When BaSr2ReO6 [I4/m] is calculated with r2SCAN (remark: doubtful: the cell and its end members may not have kept one structure), the energy relative to the composition-weighted average of Ba3ReO6 and Sr3ReO6 in their I4/m forms is 94.99 meV atom⁻¹.